Simulation summary

1. an O dangling bond (backed by two Hf) with added H near the interface of amorphous HfO2 on monolayer WS2, 1.2 Å into the amorphous HfO2 from interface 2: r2SCAN+rVV10 (remark: one site in one model; shallow levels aren't counted; a lower structure may be missing) lowest-energy charge state throughout the monolayer WS2 gap 0.00 e